Formula	Symmetry	System	Method	Remark	Result	experiment
Cd5S2Se3	Imm2	-	r2SCAN	without LO-TO splitting	top optical phonon 285 cm-1	-
orthorhombic Al6PAs5	C222	biaxially strained by -1.5% in the (001) plane	DD-r2SCANH	-	computed smallest direct gap 2.311 eV	-
orthorhombic MgAl2O4	Imma	-	DD-RSH-CAM	-	computed band gap 8.86 eV	-
rhombohedral Li2MgZnN2	R3m	-	PBEsol	-	mean electron mass 0.19 m_e	-
rhombohedral Cd2Zn3O5	R-3m	at the lattice parameters of Mg2Zn3O5	HSE06	-	computed smallest direct gap 2.435 eV	Cd0.4Zn0.6O (alloy, wurtzite, P63mc): optical gap = 2.95 eV (direct, electrodeposited polycrystalline film, optical transmission)
orthorhombic Mg5SSe4	Immm	-	DSH	-	computed band gap 3.07 eV	-
2H-CuGaO2	P6_3/mmc	-	LDA	-	energy relative to the R-3m structure 0.07 meV/atom	-
tetragonal Sc2GaSi2	P4/mbm	-	HISS	without LO-TO splitting	top optical phonon 470 cm-1	-